Calculated properties

crystal, space group, case, method, polar optical phonon scattering rate of electrons in the pure crystal at 600 K [per ps], "S (AMSET, n_e = 10¹⁹ cm⁻³, T = 600 K) [μV K⁻¹]"
orthorhombic CuSbTe2, No. 62, "temperature: 600, bands: hse06, carriers: electrons, doping: 19", "AMSET without the carriers' screening of phonons (r2SCAN's bands fitted to HSE06's, with spin-orbit coupling)", 76.9, -420
rhombohedral ordered K2SnSbBr0.5Cl0.5, No. 160, "temperature: 600, bands: hse06, carriers: electrons, doping: 19", "AMSET without the carriers' screening of phonons (r2SCAN's bands fitted to HSE06's, with spin-orbit coupling)", 95.2, -310
orthorhombic Sb2Zn, No. 33, "temperature: 600, bands: hse06, carriers: electrons, doping: 19", "AMSET without the carriers' screening of phonons (r2SCAN's bands fitted to HSE06's, with spin-orbit coupling)", 15.1, -388